r2SCAN meta-GGA gives LaTiO2N in P2_1, No. 4 a closest Ti–N contact distance of 1.85 Å, a closest Ti–O contact distance of 1.97 Å and a closest La–O contact distance of 2.39 Å.